DFT results

Q: What does HSE06 give for a Si dangling bond (backed by two Si and one Ge, a centre of the Pb family) near the interface of SiO2 on Si0.75Ge0.25(001) strained to Si (0.9 Å into the Si0.75Ge0.25 from interface 1, total charge +1, reaction: Si-H + H on an anion → bare Si + H2) (remark: one path at one site in one model; an end point may not be fully relaxed; the reactants have a lower arrangement; this method missed its lab check)?
A: The EIS relative to isolated DB⁰ + H2(g) + h⁺ at the Si0.75Ge0.25 VBM is -0.26 eV.